PBEsol predicts that a neutral tungsten antisite on the ruthenium site in hexagonal WRu (P-6m2) (36-atom supercell, Ru-rich conditions) has a formation energy of 0.84 eV.
PET-OMat-S+D3(BJ) (machine-learned potential) gives a neutral gallium self-interstitial in trigonal In3GaTeSe3 (P3m1) (pure-element reservoirs, 32-atom supercell) a formation energy of 0.77 eV.
PET-OMat-S (machine-learned potential) gives a neutral arsenic vacancy (site 3 of 3) in monoclinic In2Al3As5 (C2) (pure-element reservoirs, 40-atom supercell) a formation energy of 3.14 eV.
PET-OMat-S (machine-learned potential) gives a neutral magnesium vacancy in cubic Mg3ZnO4 (Pm-3m) (pure-element reservoirs, 32-atom supercell) a formation energy of 7.38 eV.
MACE-MPA-0 (machine-learned potential) gives the neutral lithium interstitial in monoclinic Ba2ZrTiO6 (Cm) (pure-element reservoirs, 30-atom supercell) a formation energy of 0.48 eV.
PBE gives a neutral sulfur antisite on the lead site in galena (PbS) (Fm-3m) (32-atom supercell, S-rich conditions) (remark: doubtful: it includes the strain energy of another functional's geometry) a formation energy of 1.78 eV.
PBE+D3(BJ) predicts that a neutral H interstitial in La2BiO2 (I4/mmm) (25-atom cell, from the pure elements) (remark: doubtful: it includes the strain energy of another functional's geometry) has a formation energy of 0.42 eV.
PBE gives a neutral antimony vacancy in rhombohedral In2Al2As3Sb (R3m) (pure-element reservoirs, 32-atom supercell) (remark: doubtful: it includes the strain energy of another functional's geometry) a formation energy of 0.80 eV.
r2SCAN+D3(BJ)-ATM gives a neutral indium antisite on the phosphorus site (site 3 of 5) in rhombohedral InGa3AlP5 (R3m) (pure-element reservoirs, 40-atom supercell) (remark: doubtful: it includes the strain energy of another functional's geometry) a formation energy of 3.72 eV.
PBEsol predicts that the neutral boron interstitial in hexagonal ZrN (P63/mmc) (36-atom supercell, N-rich conditions) has a formation energy of 4.58 eV.
PET-OMat-S (machine-learned potential) predicts that a neutral antimony vacancy (next to 1 Al and 3 In) in rhombohedral InAlSb2 (R3m) (pure-element reservoirs, 28-atom supercell) has a formation energy of 1.93 eV.
LDA predicts that a neutral tin vacancy in cubic Ni4Al3Sn (Im-3m) (pure-element reservoirs, 32-atom supercell) (remark: doubtful: it includes the strain energy of another functional's geometry) has a formation energy of 1.83 eV.
PBEsol gives the neutral oxygen interstitial in rhombohedral HfZrCN (R3m) (pure-element reservoirs, 28-atom supercell) (remark: doubtful: it includes the strain energy of another functional's geometry) a formation energy of -0.84 eV.
PBEsol predicts that a neutral cadmium vacancy in rocksalt CdS (Fm-3m) (32-atom supercell, Cd-rich conditions) (remark: doubtful) has a formation energy of 2.57 eV.
PBEsol gives a neutral N vacancy (site 1 of 2) in beta-Ge3N4 (P63/m) (28-atom cell, Ge-rich) a formation energy of 2.54 eV.
SevenNet-0 (machine-learned potential) gives a neutral indium vacancy in CuPt-ordered InAlP2 (R3m) (pure-element reservoirs, 28-atom supercell) a formation energy of 2.39 eV.